Simulation summary

Compound & Space group & experiment & Method & Refractive index n & Birefringence δ \\
\hline
orthorhombic Sr2Si & Pnma, no. 62 & - & r2SCAN, of the electrons alone & 3.530 & 0.105 \\
bismuth gallium oxide (BiGaO3) & Pc, no. 7 & - & r2SCAN, of the electrons alone & 2.072 & 0.126 \\
BaPdS2 & Cmcm & - & r2SCAN, of the electrons alone, at long wavelengths & 2.615 & 0.673 \\
α-LaB3O6 & - & refractive index 1.662 (monoclinic, single crystal, at 589 nm, least principal value) & r2SCAN, of the electrons alone, at long wavelengths & 1.777 & 0.102 \\
sodium niobium oxide (Na3NbO4) & R3m, no. 160 & - & r2SCAN, of the electrons alone, at long wavelengths & 1.738 & 0.008 \\
scheelite-type LaAsO4 & - & - & r2SCAN, of the electrons alone, at long wavelengths & 1.931 & 0.016 \\
bismuth protactinium oxide (BiPaO4) & P4/mmm, no. 123 & - & r2SCAN, of the electrons alone, at long wavelengths & 2.530 & 0.088 \\
CsPaO3 & Pm-3m & - & r2SCAN, of the electrons alone, at long wavelengths & 2.143 & 0.000 \\
ordered Cs0.5Rb0.5O & Pmmn, no. 59 & - & r2SCAN, of the electrons alone, at long wavelengths & 1.667 & 0.065 \\
scandium zinc phosphide (ScZn3P3) & R3m, no. 160 & - & r2SCAN, of the electrons alone, at long wavelengths & 3.754 & 0.007 \\
Li2ZnTiO4 & I-4 & - & r2SCAN, of the electrons alone, at long wavelengths & 1.861 & 0.073 \\
lutetium niobium oxide (LuNbO4) & I4_1/amd, no. 141 & - & r2SCAN, of the electrons alone, at long wavelengths & 1.972 & 0.139 \\